DFT results

We ran HSE06 hybrid DFT on a complex of an oxygen-site vacancy and substitutional magnesium on the hafnium site (V_O–Mg_Hf) in monoclinic HfO2 in P2_1/c (O site surrounded by 3 Hf atoms averaging 2.08 Å away, m_tot(q = +2) = 0 μB, m_tot(q = +1) = 1 μB) (remark: one charge is never the lowest (negative U); such values missed their lab check) and found that its energy released on relaxing charge state +1 from the equilibrium geometry of charge state +2 to its own is 3.98 eV.
We ran DD-PBE0 on HSE06 geometries on a complex of substitutional fluorine on the oxygen site and substitutional aluminum on the titanium site (F_O–Al_Ti) in tetragonal SrTiO3 (charge +1, spin 1/2, on the O site with 4 Sr and 2 Ti at a mean 2.49 Å, about C1 symmetry, nucleus: O with 2 Ti at 1.93 to 1.99 Å and 2 Sr at 2.65 to 2.66 Å, 2.83 Å from the atom with the most spin) (remark: some of the distortion may be the host's own) and found that its isotropic ¹⁷O hyperfine constant A_iso is -5.09 MHz, its anisotropic ¹⁷O hyperfine coupling constant b (A∥ = a + 2b) is -5.64 MHz, its eQV_zz/h at the ¹⁷O nucleus is -1.19 MHz and its spin density integrated over the atom's Voronoi cell is 0.033 electrons.
We ran r2SCAN meta-GGA on V_O near the orthorhombic HfO2(100)/amorphous SiO2 interface (interface 1, 5.8 Å deep in orthorhombic HfO2, Hf coordination 3) (remark: one site in one model; the same calculation in HSE06 missed its lab check) and found that its Hubbard U of the defect level, U_eff, with q = +1 as the middle charge state is 0.48 eV, its Hubbard U of the defect level, U_eff, with q = 0 as the middle charge state is 1.10 eV and its Hubbard U of the defect level, U_eff, with q = -1 as the middle charge state is 0.07 eV.
When the aqueous cleavage of the Si-Ge bond of Si(OH)3-GeH3 (a cluster model of SiGe) by HF2⁻ with NH4⁺ (3 further explicit waters, etchant at 1 mol/L, its parts already together, associative path) is calculated with ωB97M-V/SMD//B3LYP-D4 (remark: this method missed its lab check; ωB97M-V's barriers for Ge and SiGe are far above those from measured etch rates), the ΔE‡_elec(gas) contribution to ΔG‡ (25 °C) is -34.0 kJ/mol, the continuum solvation component of the Gibbs free energy barrier at 25 °C is 8.4 kJ/mol, the contribution of the zero-point energy change to the free energy of activation at 25 °C is 12.1 kJ/mol, the thermal enthalpy part of the Gibbs energy barrier at 25 °C is -2.0 kJ/mol and the entropy term (-TΔS) of the free energy barrier at 25 °C is 57.0 kJ/mol.
We ran RPBE//r2SCAN+rVV10 on the etch step (*Ge)SiBr3 + HF(g) + H2O(g) → *GeH + H2O(g) + SiBr3F(g) (HF breaking the last Si-Ge back bond, with H2O as the proton's relay) on H-terminated Ge(111) (one H per surface Ge atom) (1.25 nm² slab model) (remark: r2SCAN+rVV10 missed its lab check on barriers; a higher saddle may lie on the way; the saddle covers only a later part of the step) and found that its ΔE‡ relative to the adsorbed reactants is 1.67 eV and its barrier height relative to the separated reactants is 1.41 eV.
When the reaction Se-Se + H2 → Se-H + H-Se of one molecule with one Se-Se bond in GeSe2 (amorphous) (chosen typical bond 2.35 Å, attacked Se 1×Se + 1×Ge, leaving Se 1×Se + 1×Ge at 94° to the bond) is calculated with r2SCAN+rVV10 (remark: this method missed its lab check on reaction energies; a learned potential made the glass), the reaction Gibbs energy at 25 °C and 1 bar partial pressure of each gas is 0.27 eV, the reaction Gibbs energy at 400 °C and 1 bar partial pressure of each gas is 0.67 eV and the reaction Gibbs energy at 900 °C and 1 bar partial pressure of each gas is 1.20 eV.
When an O atom (neighbours Ga at 1.83 Å (which has 4 O), Zn at 1.89 Å (4 O), Zn at 1.90 Å (4 O)) in non-crystalline Ga-Zn oxide of metal composition Ga:Zn = 1:1 (pristine structure from quench run 3, 1 eV line broadening, absolute energy scale set by the measured peak of ZnO) is calculated with r2SCAN with a full core hole (remark: such values missed their lab check; a learned potential made the glass), the leading-edge position of the O K-edge XAS at σ_abs = 0.25 Mb is 532.30 eV, the absorption-weighted mean photon energy ⟨E⟩ at the O K edge from 528 to 548 eV is 538.63 eV, the location of the 1st of 2 maxima in the O K-edge absorption cross-section is 535.7 eV and the position of the 2nd of 2 oxygen K-edge absorption peaks is 542.1 eV.
When an O atom (bonded to 4 Zn; 3.47 Å from the defect) at interstitial H (charge -1; as H on metal; nearest metals Zn at 1.7 Å, Zn at 1.7 Å, Zn at 1.9 Å, Zn at 3.1 Å and Zn at 3.2 Å) in amorphous In-Zn oxide (In:Zn = 1:5) is calculated with r2SCAN meta-GGA (remark: such values missed their lab check; a learned potential made the glass; usually not the lowest form at this charge), the ¹⁷O C_Q is 2.16 MHz and the η (EFG) is 0.77.
When N2O adsorbed on Rh(111) precovered with 1.9 (Cp) per nm² (1.57 nm² cell) is calculated with RPBE//rev-vdW-DF2 (remark: the same calculation in rev-vdW-DF2 missed its lab check on clean surfaces; the clean surface's cell may differ in width), the shift in adsorption energy vs. the clean surface (positive if weaker) is -0.10 eV.
When a C dangling bond (backed by three Si, a C adatom on the hollow site) near the interface of SiO2 on the polar faces of 4H-SiC (model 4) (0.5 Å into the amorphous SiO2 from interface 1, the Si face, (0001), of 4H-SiC against SiO2, total charge 0, reaction: C• + H2 → C-H + H) is calculated with r2SCAN meta-GGA (remark: one path at one site in one model; the same calculation in HSE06 missed its lab check), the asymptotic reaction energy (separated reactants to separated products) is 0.08 eV.
We ran r2SCAN on HSE06 geometries on substitutional tantalum on the silicon site (Ta_Si) in 4H-SiC (4H polytype, charge -1, spin 1, on the quasi-cubic site of Si, about C3v symmetry, nucleus: C with 4 Si at 1.88 Å, 4.22 Å from the atom with the most spin, mean of 6 alike) (remark: in a test radical the isotropic part was over 25% off the all-electron value) and found that its carbon-13 contact hyperfine coupling is 8.79 MHz and its ¹³C anisotropic hyperfine parameter b (A∥ = a + 2b) is 0.48 MHz.
When an O atom (bonded to 2 In and 2 Ga at 1.97 to 2.19 Å) in non-crystalline In-Ga oxide of metal composition In:Ga = 2:1 (quenched, defect-free, sample ID 5) is calculated with r2SCAN with semicore states (remark: such values missed their lab check; a learned potential made the glass), the ¹⁷O C_Q is 3.01 MHz.